PBEsol gives Na₂GeBr₂Cl₂ (space group #65) a polycrystalline shear wave velocity of 1.742 km s⁻¹ and a Debye temperature from elastic constants of 193.5 K.
r2SCAN predicts that β-Ga₂O₃ (space group #12) (+2.4% biaxial strain in the (100) plane) has a lowest zone-center optical phonon frequency (negative if imaginary) of 108.1 cm-1, a ⟨ε_∞⟩ of 3.834 and a static refractive index n(0) averaged over directions of 1.958. Measurements on unstrained Ga2O3 (C2/m) find a refractive index of 1.93. Measurements on unstrained Ga2O3 (β, C2/m) find an electronic permittivity of 3.6.
optB88-vdW predicts that Ti3Co2Ir3 (space group P-62m) (-2.4% uniaxial strain along [0001]) has a calculated band gap of 0.00 eV.
PBEsol predicts that Ag3Te2 (space group P4mm) has an E_form of -0.01 eV/atom.
PET-OMat-S (machine-learned potential) gives Ba₂PBr (space group #166) an E_form of -1.64 eV/atom.
RPA@r²SCAN predicts that Ca₂MgO₃ (space group #164) has an E_form of -3.10 eV/atom.
PBEsol predicts that scheelite-type BaWO₄ (space group #88) has a lowest zone-center optical phonon frequency (negative if imaginary) of 58.69 cm-1, a ⟨ε_∞⟩ of 3.548, a static refractive index n(0) averaged over directions of 1.883 and a birefringence n_∥ − n_⊥ relative to the optic axis of 0.003. As measured, it has a refractive index of 1.84 (tetragonal, at 1064 nm).
r2SCAN predicts that Co₃Ni (space group #221) (at 1.5 GPa) has an average DOS within approximately ±0.2 eV of the Fermi level of 0.756 states/eV per atom, an average Fermi velocity of 3.788 10⁵ m/s, a spin polarization ratio near the Fermi energy of -67.10 % and a max. atomic spin moment m_s of 1.962 μ_B.
PBEsol gives PtAl₅ (space group #164) a lowest zone-center optical phonon frequency (negative if imaginary) of 71.38 cm-1.
BEEF-vdW gives In₅NAs₃Sb (space group #160) (at 2 GPa) a volume per atom of 27.5 Å^3/atom.
HSE06 predicts that Ta3Co3Rh2 (space group Amm2) has an E_form of -0.13 eV/atom.
HSE06 gives Be2PN3 (space group Cmc21) (+1.5% uniaxial strain along [001], other dimensions held) a calculated minimum direct band gap of 6.496 eV.
PBEsol gives ScZrN₂ (space group #123) (-1.5% uniaxial strain along [110]) (remark: without LO-TO splitting) a top zone-centre optical mode of 552 cm-1.
PBEsol+D3(BJ) predicts that AgAlSe₂ (space group #115) has an E_form of -0.45 eV/atom.
r²SCAN+SOC predicts that Ru2Rh (space group I4/mmm) has an average DOS within approximately ±0.2 eV of the Fermi level of 0.944 states/eV per atom and an average Fermi velocity of 5.444 10⁵ m/s.
PBEsol gives SrIrGe₂ (space group #166) (+1.5% biaxial strain in the (0001) plane) an out-of-plane strain normal to (0001) of -1.409 %.
PBEsol predicts that Ir4P4Te3S (space group R3) (+3% biaxial strain in the (0001) plane, other dimensions held) has a lowest zone-center optical phonon frequency (negative if imaginary) of 92.46 cm-1.
HSE06 predicts that Be₄IrIn (space group #216) has a calculated band gap of 0.44 eV.
r2SCAN predicts that A15 Ta₃Pt has a compression modulus of 240 GPa.
PET-MAD-S 1.6 (machine-learned potential) predicts that YRhTe (space group #216) (-2.4% biaxial strain in the (111) plane) has a total energy per atom referenced to zero strain of 12.87 meV atom⁻¹ and a mean in-plane stress (negative in compression) of -3.926 GPa.
r2SCAN gives CaCdO₂ (space group #166) a Debye temperature from elastic constants of 454.2 K.
mTASK predicts that MgTl2Se4 (space group R-3m) has an electron effective mass m* of 0.12 m_0.
HSE06 predicts that Cd₂HgSTe₂ (space group #44) has a calculated band gap of 0.89 eV.
PET-MAD-S 1.6 (machine-learned potential) gives Li₂TlAsS₄ (space group #121) a second-order elastic constant C44 of 11.90 GPa, a ν_VRH of 0.305, a longitudinal acoustic velocity (polycrystalline average) of 3.584 km s⁻¹, a polycrystalline shear wave velocity of 1.899 km s⁻¹ and a Debye temperature from elastic constants of 223.1 K.
PBEsol gives In₃Al₄P₇ (space group #160) a lowest zone-center optical phonon frequency (negative if imaginary) of 36.72 cm-1.
LDA predicts that VGaRu₂ (space group #123) has a volume per atom of 12.9 Å^3/atom.
GFN1-xTB (tight binding) predicts that Al6P5Sb (space group P3m1) has a second-order elastic constant C44 of 17.88 GPa, a ν_VRH of 0.366, a theoretical Vickers hardness (H_v, empirical model) of 3.145 GPa, a longitudinal acoustic velocity (polycrystalline average) of 5.967 km s⁻¹, a polycrystalline shear wave velocity of 2.745 km s⁻¹ and a Debye temperature from elastic constants of 328.9 K.
r2SCAN predicts that ordered AlP₀.₂As₀.₈ (space group #82) has a volume per atom of 22.4 Å^3/atom.
HSE06 predicts that CuGa₂AsS₂ (space group #119) (+1% uniaxial strain along [100]) has a volume per atom of 20.4 Å^3/atom.
PBEsol gives ordered Mg₀.₂₅Zn₀.₇₅Se₀.₇₅Te₀.₂₅ (space group #38) (+1.5% biaxial strain in the (001) plane) (remark: without LO-TO splitting) a top zone-centre optical mode of 275 cm-1.
SCAN predicts that Cs₂MoCl₅ (space group #123) (remark: not the ground state) has a magnetic moment per atom of 0.38 μB/atom.
PBEsol predicts that CaAgSbO₄ (space group #82) has a Debye temperature from elastic constants of 118.8 K.